Simulation summary

We ran r²SCAN on BaRu2In9 (No. 191) and found that its CIELAB lightness L* is 81, its CIE 1976 a* coordinate is -3, its color parameter b* is 2 and its CIELAB chroma C* is 4.
We ran r²SCAN on BaMg2AuZn (No. 107) (remark: metallic, and in good metals electrons carry most of the heat) and found that its electronic thermal conductivity from the Wiedemann–Franz law at 300 K is 29 W m-1 K-1, its B/G ratio is 2.89, its compressional wave velocity is 3.25 km/s, its sound velocity v_T (shear mode) is 1.58 km/s, its average sound velocity is 1.78 km/s, its Debye temperature is 180 K and its minimum lattice thermal conductivity is 0.41 W m-1 K-1.